DFT results

LDA gives Hf4TaC5 in I4/mmm, No. 139 an electronic DOS in a window of about ±0.2 eV centered on the Fermi energy of 0.186 states/eV per atom.